Simulation summary

r2SCAN+rVV10 predicts that tetragonal P42/nmc ZrO2 with Sm substituting 6.25% of the cation sites and charge-compensating vacancies on 1.56% of the O sites (stress-free, Zr30Sm2O63 SQS supercell, one configuration) has an average AIM (Bader) charge of Sm of 2.22 e, an average AIM (Bader) charge of Zr of 2.69 e and an average AIM (Bader) charge of O of -1.35 e.
r2SCAN+rVV10 gives Sm:ZrO2 in the antipolar Pbca phase, 18.8 cation% Sm, with compensating V_O on 4.69% of O sites (stress-free, Zr26Sm6O61 SQS supercell, one configuration) (remark: a more distorted form of the stress-free antipolar phase is lower) an average AIM (Bader) charge of Sm of 2.20 e, an average AIM (Bader) charge of Zr of 2.67 e and an average AIM (Bader) charge of O of -1.36 e.
r2SCAN+rVV10 predicts that tetragonal P42/nmc Hf0.5Zr0.5O2 with Sm substituting 6.25% of the cation sites and charge-compensating vacancies on 1.56% of the O sites (stress-free, Hf15Zr15Sm2O63 SQS supercell, one configuration) (remark: the tetragonal cell is distorted, and is tetragonal only on average) has an average AIM (Bader) charge of Sm of 2.21 e, an average AIM (Bader) charge of Hf of 2.73 e, an average AIM (Bader) charge of Zr of 2.70 e and an average AIM (Bader) charge of O of -1.36 e.